{"compound": "Ru (10-15) GB with C at interstitial sites 1 and 2 as well as the large-volume substitutional site", "method": "PET-MAD (a learned potential)", "average segregation energy per defect [eV]": -0.438, "grain boundary energy [J/m²]": 1.03, "grain boundary expansion [angstrom]": 0.738}
{"compound": "second structure of the Σ13(510) grain boundary in Mo with substitutional S at both the loose site and the tight site", "method": "PET-MAD (a learned potential)", "average segregation energy per defect [eV]": -2.46, "grain boundary expansion [angstrom]": 0.665}
{"compound": "Cu Σ11(113) GB + S_i (site 1, 6× supercell)", "method": "PET-MAD (a learned potential)", "average segregation energy per defect [eV]": 0.529, "grain boundary expansion [angstrom]": 0.308}
{"compound": "a Σ11(113) grain boundary in Cu with O in hole 1, in a 4-fold cell", "method": "PET-MAD (a learned potential)", "average segregation energy per defect [eV]": -0.695, "grain boundary energy [J/m²]": 0.0804, "grain boundary expansion [angstrom]": 0.267}
{"compound": "2-fold supercell of the Σ5(210) GB in Ir containing P at interstitial position 1", "method": "PET-MAD (a learned potential)", "average segregation energy per defect [eV]": -1.60, "grain boundary energy [J/m²]": 0.608, "grain boundary expansion [angstrom]": 0.605}
{"compound": "Σ17(223) GB of Cu with its spacious and compact Cu sites both vacant", "method": "PET-MAD (a learned potential)", "average segregation energy per defect [eV]": -1.18, "grain boundary expansion [angstrom]": 0.102}
{"compound": "Cu Σ17(410) GB with interstitial C at site 2, substitutional C at the large-volume site and substitutional S at the small-volume site", "method": "r²SCAN (our DFT code, relaxing)", "average segregation energy per defect [eV]": -1.35, "grain boundary energy [J/m²]": -1.47, "grain boundary expansion [angstrom]": 1.44, "specific grain boundary resistance [fΩ m²]": 1.255}
{"compound": "Σ3(112) grain boundary of molybdenum with solute C in interstice 1", "method": "LDA (Quantum ESPRESSO, on a learned potential's structure)", "average segregation energy per defect [eV]": -1.54}